r2SCAN+rVV10 run on tetragonal Sn(100)/hexagonal AuSn(10-10) stack finished: work of separation = 1.03 J/m², shortest distance across = 2.91 Å, contact potential = -0.208 eV
r2SCAN+rVV10 run on Cd(0001) bonded to SrMoO4(001) (remark: this method failed a lab check: a work of adhesion's change between two substrates) finished: work of separation = 0.390 J/m², work of adhesion (at most twice the metal's surface energy) = 0.393 J/m², contact angle = 98.3 degrees